First-principles data

Br3Cl6Cs2 (C2/c, no. 15) by r2SCAN+rVV10 => E_VBM − E_VBM(opposite spin) 0.05 eV, energy of the other spin channel's band edge above the conduction band minimum 2.35 eV
Br2CeF (R3m, no. 160) by r2SCAN+rVV10 => E_VBM − E_VBM(opposite spin) 1.85 eV, energy of the other spin channel's band edge above the conduction band minimum 0.87 eV
Cu2F3 (P-1, no. 2) by r2SCAN+U => E_VBM − E_VBM(opposite spin) 0.15 eV, energy of the other spin channel's band edge above the conduction band minimum 0.79 eV
Ce3NOSe2 (C2/m, no. 12) by DFT-r2SCAN => E_VBM − E_VBM(opposite spin) 2.05 eV, energy of the other spin channel's band edge above the conduction band minimum 0.10 eV